First-principles data

rhombohedral InSeCl in R3m, no. 160 / r²SCAN / me*: 0.49 m0
monoclinic Li8GeO6 in Cm, no. 8 / r²SCAN / me*: 0.61 m0
α-As2Te3 / r²SCAN / me*: 0.19 m0 [measured: electron mass 0.36 m_e (300 K)]
tetragonal Be2ZnN2 in I4/mmm, no. 139 / r²SCAN / me*: 0.55 m0
LaCd2SbO6 in R3 / r²SCAN / me*: 0.30 m0
tetragonal BeCa2N2 in I4/mmm, no. 139 / r²SCAN / me*: 0.36 m0
2H-NbLiS2 / r²SCAN / me*: 0.62 m0
TlAgSe in P4/nmm / r²SCAN+rVV10 / me*: 0.17 m0
rhombohedral In2Hg3Se6 in R3, no. 146 / r²SCAN+rVV10 / me*: 0.09 m0
rhombohedral GaSr2N2I in R-3m, no. 166 / r²SCAN+rVV10 / me*: 0.44 m0
Rb2Ni3Se4 in Fmmm / r²SCAN+rVV10 / me*: 1.05 m0
monoclinic InCa2S2Br3 in C2/m, no. 12 / r²SCAN / me*: 0.48 m0